Computed values

1. Ni₂Si(100) (Pnma)/Y₂SiO₅(20-1) (C2/c) contact: r²SCAN+rVV10 with HSE06 band edges (remark: this method failed a lab check: a barrier's change between two metals on one substrate) n-type Schottky barrier height 2.54 eV, p-type Schottky barrier height 4.02 eV
2. BaSi on Si(001), with segregated Ga: r²SCAN with HSE06 band edges (remark: this method failed its lab check) n-type Schottky barrier height 0.52 eV, p-type Schottky barrier height 0.60 eV
3. MgIn on diamond(111): r²SCAN with HSE06 band edges (remark: this method failed its lab check) n-type Schottky barrier height 4.39 eV, p-type Schottky barrier height 0.91 eV
4. TiN(001) deposited on CdF₂(110): r²SCAN+rVV10 with HSE06 band edges n-type Schottky barrier height -0.45 eV
5. TiAl₃(112) (I4/mmm)/SnNb₂O₆(100) (C2/c) contact: r²SCAN+rVV10 with HSE06 band edges (remark: this method failed a lab check: a barrier's change between two metals on one substrate) n-type Schottky barrier height 0.97 eV, p-type Schottky barrier height 1.51 eV
6. TiAl(110) (P4/mmm)/HgCdTe₂(001) (P-4m2) [zincblende (100)] contact: r²SCAN+rVV10 with HSE06 band edges (remark: this method failed a lab check: a barrier's change between two metals on one substrate) n-type Schottky barrier height -0.27 eV, p-type Schottky barrier height 0.70 eV
7. Pd on Si(001): r²SCAN with HSE06 band edges n-type Schottky barrier height 0.62 eV, p-type Schottky barrier height 0.50 eV; vs expt.: Pd on Si: Schottky barrier for electrons 0.75 eV (300 K, n-type), Schottky barrier for holes 0.38 eV (p-type)
8. WSi₂ on Si(110), with Er segregation: r²SCAN with HSE06 band edges (remark: this method failed its lab check; 4f levels left out) n-type Schottky barrier height 0.55 eV, p-type Schottky barrier height 0.57 eV
9. AuZn on 6H-SiC(0001): r²SCAN with HSE06 band edges (remark: this method failed its lab check) n-type Schottky barrier height 1.21 eV, p-type Schottky barrier height 1.70 eV
10. Fe₂B(001) (I4/mcm)/BeSe(100) (F-43m) contact: r²SCAN+rVV10 with HSE06 band edges (remark: this method failed a lab check: a barrier's change between two metals on one substrate) n-type Schottky barrier height 2.05 eV, p-type Schottky barrier height 1.29 eV
11. ZrTe(10-10) (P-6m2)/CuInS₂(110) (I-42d) contact: r²SCAN+rVV10 with HSE06 band edges (remark: this method failed a lab check: a barrier's change between two metals on one substrate) n-type Schottky barrier height 0.41 eV, p-type Schottky barrier height 0.77 eV
12. IrO₂ on GaN(10-10): r²SCAN with HSE06 band edges (remark: this method failed its lab check) n-type Schottky barrier height 1.69 eV, p-type Schottky barrier height 1.46 eV
13. P_Ge at the PdGe(001)/Ge(111) interface, 1.2×10¹⁴ cm⁻²: r2SCAN meta-GGA (remark: the Fermi level reaches a band edge; an idealized interface; this method failed its lab check) Schottky barrier height for electrons, φ_Bn 0.32 eV, hole barrier height 0.03 eV
14. Ti₄P₃ on GaN(000-1): r²SCAN with HSE06 band edges (remark: this method failed its lab check) n-type Schottky barrier height 1.13 eV, p-type Schottky barrier height 2.02 eV
15. Ni₂Ge(101) (Pnma)/La₂Si₂O₇(001) (P2₁/c) contact: r²SCAN+rVV10 with HSE06 band edges (remark: this method failed a lab check: a barrier's change between two metals on one substrate) n-type Schottky barrier height 3.03 eV, p-type Schottky barrier height 3.92 eV
16. CaSi on Si(001), with C segregation: r²SCAN with HSE06 band edges (remark: this method failed its lab check) n-type Schottky barrier height 0.45 eV, p-type Schottky barrier height 0.67 eV
17. Co(0001) deposited on CaCO₃(10−14): r²SCAN+rVV10 with HSE06 band edges n-type Schottky barrier height 3.83 eV
18. MgGa2 on InAs(001): r²SCAN with HSE06 band edges (remark: this method failed its lab check) n-type Schottky barrier height -0.65 eV, p-type Schottky barrier height 0.90 eV
19. Os(10-10)/1L-ZrSe₂: r²SCAN+rVV10 with HSE06 band edges (remark: this method failed a lab check: a barrier's change between two contacts, against spectra) n-type Schottky barrier height 0.362 eV, p-type Schottky barrier height 0.68 eV
20. Tm(0001) (P6₃/mmc)/GaN(110) (F-43m) contact: r²SCAN+rVV10 with HSE06 band edges (remark: this method failed a lab check: a barrier's change between two metals on one substrate; 4f levels left out) n-type Schottky barrier height 1.03 eV, p-type Schottky barrier height 1.98 eV
21. VZn3 on Si(001): r²SCAN with HSE06 band edges (remark: this method failed its lab check) n-type Schottky barrier height 0.28 eV, p-type Schottky barrier height 0.84 eV
22. P-6m2 TaN(10-10) on Fdd2 PtF4(100): r²SCAN+rVV10 with HSE06 band edges (remark: this method failed a lab check: a barrier's change between two metals on one substrate) n-type Schottky barrier height 1.08 eV, p-type Schottky barrier height 2.22 eV
23. ScSe on β-Ga2O3(001): r²SCAN with HSE06 band edges (remark: this method failed its lab check) n-type Schottky barrier height -0.13 eV, p-type Schottky barrier height 4.32 eV
24. NbRh₃ on 6H-SiC(0001): r²SCAN with HSE06 band edges (remark: this method failed its lab check) n-type Schottky barrier height 1.59 eV, p-type Schottky barrier height 1.32 eV
25. amorphous Hf0.9Si0.1O1.45N0.36 on SiGe: r²SCAN with hybrid band edges (remark: a learned potential made the glass; this method failed its lab check) conduction-band offset ΔE_c (Hf₀.₉Si₀.₁O₁.₄₅N₀.₃₆ relative to SiGe) 1.60 eV, valence-band offset ΔE_v (barrier for holes) 2.46 eV
26. Cr3Si on AlAs(110): r²SCAN with HSE06 band edges (remark: this method failed a lab check: a barrier's change between two contacts on one III–V crystal; this method failed a lab check: a barrier's change between two nitrides or other such compounds on Si or Ge) n-type Schottky barrier height 0.76 eV, p-type Schottky barrier height 1.24 eV
27. W2B on SiGe(110): r²SCAN with HSE06 band edges (remark: this method failed its lab check) n-type Schottky barrier height 0.63 eV, p-type Schottky barrier height 0.41 eV
28. ScGa2 on GaAs(001): r²SCAN with HSE06 band edges (remark: this method failed its lab check) n-type Schottky barrier height 0.47 eV, p-type Schottky barrier height 0.76 eV
29. amorphous In₀.₅Y₀.₅O₁.₂₉N₀.₁₄ in contact with GaN: r²SCAN with hybrid band edges (remark: a learned potential made the glass; this method failed a lab check: barrier for electrons) conduction-band offset ΔE_c (In₀.₅Y₀.₅O₁.₂₉N₀.₁₄ relative to GaN) -0.467 eV
30. amorphous Sc₀.₉Y₀.₁O₁.₅ in contact with GaN: r²SCAN with hybrid band edges (remark: a learned potential made the glass; this method failed a lab check: barrier for electrons) conduction-band offset ΔE_c (Sc₀.₉Y₀.₁O₁.₅ relative to GaN) 1.642 eV
31. NbB(010) (Cmcm)/Sb₂Se₃(100) (Pnma) contact: r²SCAN+rVV10 with HSE06 band edges (remark: this method failed a lab check: a barrier's change between two metals on one substrate) n-type Schottky barrier height 0.65 eV, p-type Schottky barrier height 0.70 eV
32. V on InGaP₂(110): r²SCAN with HSE06 band edges (remark: this method failed a lab check: a barrier's change between two contacts on one III–V crystal; this method failed a lab check: a barrier's change between two nitrides or other such compounds on Si or Ge) n-type Schottky barrier height 0.89 eV, p-type Schottky barrier height 0.84 eV